compound & system & method & remark & result \\
\hline
aminated monoclinic HfO2(001), with 3.8 bridging NH2 and 3.8 bridging OH per nm² & reaction N-H* + HfCl4 → N-HfCl3* + HCl at a full inhibitor layer of butanethiol (bound by BuSH + NH2* → C4H9S* + NH3; 3.8 per nm²), less one molecule per cell,, 1.06 nm² cell & optB88-vdW//r2SCAN+rVV10 & not checked against measurements; an unconfirmed saddle; the slab has a lower form & transition-state energy (relative to the separated reactants) 0.12 eV; activation barrier (from the adsorbed state) 2.12 eV; shift of the transition-state energy by the inhibitor (inhibited less uninhibited surface, each at its best site) 0.78 eV \\
clean TiN(100) surface & reaction [C2H6N]* + Ru(acac)2(CO)2 → [C2H6N]Ru(acac)2(CO)* + CO (Ru(acac)2(CO)2 = bis(acetylacetonato)dicarbonylruthenium) at a full inhibitor layer of bis(dimethylamino)dimethylsilane (bound by SiMe2(NMe2)2 → SiC4H12N* + C2H6N*; 1.1 per nm²), A = 1.78 nm² per cell & optB88-vdW//r2SCAN+rVV10 & not checked against measurements; a structure isn't fully relaxed; from a constrained structure, not a true saddle; the true top may be higher & transition-state energy (relative to the separated reactants) 1.25 eV; activation barrier (from the adsorbed state) 2.47 eV \\
amorphous Si3N4 film surface with NH2 and NH site densities of 4.3 and 4.3 nm⁻², respectively & bis(ethylcyclopentadienyl)ruthenium adsorbed on a full inhibitor layer of pinacolborane (bound by HBpin + H* → BC6H12O2* + H2; 1.7 per nm²), less one molecule per cell,, 1.16 nm² supercell, gas pressure 10 Pa & transition-state theory on HSE06-D3(BJ)//r2SCAN+rVV10 & not checked against measurements; one patch of a glass that a learned potential made; the slab has a lower form; with estimated vibrations & log10 of the equilibrium fractional coverage by the intact molecule, ignoring reactions (250 °C) -3.2 \\
clean Ru(0001) surface & reaction [C5H6O2]H* + TiCl4 → [C5H6O2]TiCl3* + HCl at a full inhibitor layer of acetylacetone (enol) (bound by Hacac → C5H7O2* + ½ H2; 2.5 per nm²), 1.57 nm² supercell, gas pressure 10 Pa & transition-state theory on rev-vdW-DF2//r2SCAN+rVV10 & not checked against measurements; from a constrained structure, not a true saddle; the top may be a constrained point on the way into the layer; with estimated vibrations & Arrhenius activation energy of the reaction from the adsorbed state (250 °C) 0.30 eV; log10 of the rate constant of the reaction from the adsorbed state in s⁻¹ (250 °C) 9.2 \\
clean C54-TiSi2(001) surface & H2 adsorbed on a full inhibitor layer of ethanol (bound by EtOH → C2H5O* + H*; 5.1 per nm²), A = 1.57 nm² per cell & transition-state theory on r2SCAN+rVV10 & this method missed its lab check on layers' densities and losses; the reference surface relaxed to a lower form; the slab has a lower form & log10 of the prefactor of molecular desorption in s⁻¹ (250 °C) 11.0; log10 of the rate constant of molecular desorption in s⁻¹ (150 °C) 11.7; log10 of the rate constant of molecular desorption in s⁻¹ (250 °C) 11.6; log10 of the rate constant of molecular desorption in s⁻¹ (350 °C) 11.5; log10 of the rate constant of molecular desorption in s⁻¹ (450 °C) 11.4 \\
Cl/Si0.5Ge0.5(100)-(2×1) (two Cl per dimer, one on each atom) & reaction Cl* + Si3H8 → H* + SiH(SiH3)2Cl, 1.22 nm² supercell, gas pressure 10 Pa & transition-state theory on r2SCAN+rVV10 & this method missed its lab check on sticking probabilities; one random arrangement of the alloy & Arrhenius activation energy of the reaction from the adsorbed state (250 °C) 1.40 eV; log10 of the prefactor of the reaction from the adsorbed state in s⁻¹ (250 °C) 10.8; log10 of the rate constant of the reaction from the adsorbed state in s⁻¹ (250 °C) -2.7; log10 of the reverse rate constant in s⁻¹ (250 °C) -4.4; log10 of the reaction probability per collision (250 °C) -16.9 \\
hydroxylated monoclinic ZrO2(-111), with 4.5 bridging OH per nm², carrying the product of Mo(PhEt)2 → Mo(PhEt)* + PhEt & reaction Mo(PhEt)* + H2 → MoH(PhEt·H)*, 1.33 nm² cell & rev-vdW-DF2//r2SCAN+rVV10 & not checked against measurements; the path runs on past a lower product; the precursor's own reaction is doubtful & reaction energy (from the separated reactants to the adsorbed products) -0.32 eV \\
W(110), with half a layer of O in threefold hollows (2×1) & reaction Hf(NMe2)4 → C8H23HfN4* + H* (by C-H scission, on the surface's metal atoms; Hf(NMe2)4 = tetrakis(dimethylamido)hafnium) at a full inhibitor layer of butanethiol (bound by BuSH → C4H9S* + ½ H2; 5.3 per nm²), less one molecule per cell,, 1.70 nm² cell, gas at 10 Pa & transition-state theory on optB88-vdW//r2SCAN+rVV10 & not checked against measurements; a product has no bond to the surface, and might desorb; the reference layer relaxed to a lower form; with estimated vibrations & log10 of the reverse rate constant in s⁻¹ (250 °C) 3.2 \\
amorphous SiO2 with 4.1 OH per 100 Å² of surface & reaction O-H* + Ir(MeCp)(chd) → O-Ir(MeCp)(chd·H)* (Ir(MeCp)(chd) = (1,3-cyclohexadiene)(methylcyclopentadienyl)iridium), A = 1.45 nm² per cell & HSE06-D3(BJ)//r2SCAN+rVV10 & not checked against measurements; one patch of a glass that a learned potential made; the slab has a lower form & reaction energy (from the separated reactants to the adsorbed products) -1.00 eV \\
amorphous Al2O3 with 7.2 OH per 100 Å² of surface & reaction C7H18NO3Si* + H* → C7H19NO3Si at a full inhibitor layer of (3-aminopropyl)triethoxysilane (bound by APTES + H* → SiC7H18NO2* + C2H6O; 0.9 per nm²), A = 1.11 nm² per cell & transition-state theory on ωB97M-V//r2SCAN+rVV10 & r2SCAN+rVV10 missed its lab check on layers' densities and losses; one patch of a glass that a learned potential made; the slab has a lower form & log10 of the net rate per site in s⁻¹, ignoring competing reactions (150 °C) -10.5; log10 of the net rate per site in s⁻¹, ignoring competing reactions (250 °C) -4.4; log10 of the net rate per site in s⁻¹, ignoring competing reactions (350 °C) -0.4; log10 of the net rate per site in s⁻¹, ignoring competing reactions (450 °C) 2.5 \\
Mo(110), with half a layer of O in threefold hollows (2×1) & MoO2Cl2 adsorbed, 1.12 nm² cell, gas at 10 Pa & transition-state theory on optB88-vdW//r2SCAN+rVV10 & not checked against measurements; a bond of the adsorbed molecule is much longer than in the gas & log10 of the equilibrium fractional coverage by the intact molecule, ignoring reactions (250 °C) 0.0 \\
amorphous InGaZnO4 with 6.9 OH per 100 Å² of surface & reaction O-[C3H9Si]* + HfCl4 → O-HfCl3* + [C3H9Si]Cl at a full inhibitor layer of (dimethylamino)trimethylsilane (bound by SiMe3(NMe2) + H* → SiC3H9* + C2H7N; 3.4 per nm²), less one molecule per cell,, 1.16 nm² supercell, gas pressure 10 Pa & transition-state theory on HSE06-D3(BJ)//r2SCAN+rVV10 & not checked against measurements; one patch of a glass that a learned potential made; the slab has a lower form; with estimated vibrations & log10 of the rate constant of the reaction from the adsorbed state in s⁻¹ (250 °C) 0.5 \\
hydroxylated hexagonal La2O3(0001), with 10.0 OH per nm² & reaction [C6H5N]H* + Hf(NMe2)4 → [C6H5N]Hf(NMe2)3* + HNMe2 (Hf(NMe2)4 = tetrakis(dimethylamido)hafnium) at a full inhibitor layer of aniline (bound by aniline + OH* → C6H6N* + H2O; 3.3 per nm²), less one molecule per cell,, 1.20 nm² cell, gas at 10 Pa & transition-state theory on r2SCAN+rVV10 & not checked against measurements; the slab has a lower form; the surface has many forms, and lower ones may exist; with estimated vibrations & log10 of the net rate per site in s⁻¹, ignoring competing reactions (150 °C) -7.5; log10 of the net rate per site in s⁻¹, ignoring competing reactions (250 °C) -7.4; log10 of the net rate per site in s⁻¹, ignoring competing reactions (350 °C) -7.3 \\
hydroxylated wurtzite ZnO(0001), with 5.6 bridging OH per nm² & reaction Mo(CO)6 → MoC6O6* (in which the surface's O-H bond parts), 1.08 nm² cell & optB88-vdW//r2SCAN+rVV10 & not checked against measurements; the polar slab has an unscreened field & reaction energy (from the separated reactants to the adsorbed products, with the surface annealed) -1.28 eV \\
clean NiAl(110) surface & reaction BuSH → SBu* + H* (by S-H scission; BuSH = butanethiol), A = 0.92 nm² per cell & optB88-vdW//r2SCAN+rVV10 & r2SCAN+rVV10 missed its lab check on barriers; an unconfirmed saddle & activation barrier (from the adsorbed state) 0.27 eV; transition-state energy (relative to the separated reactants) -0.59 eV \\
bare Cu(111) & reaction Hf(MeCp)2Me2 → Hf(MeCp)2Me* + Me* (Hf(MeCp)2Me2 = dimethylbis(methylcyclopentadienyl)hafnium) at a full inhibitor layer of aniline (bound by aniline → C6H6N* + ½ H2; 5.4 per nm²), 1.48 nm² cell & optB88-vdW//r2SCAN+rVV10 & not checked against measurements; a higher saddle may lie on the way; a surface atom is drawn up, over an unknown barrier; from a constrained structure, not a true saddle & transition-state energy (relative to the separated reactants) 2.07 eV; activation barrier (from the adsorbed state) 2.75 eV; shift of the transition-state energy by the inhibitor (inhibited less uninhibited surface, each at its best site) 2.16 eV \\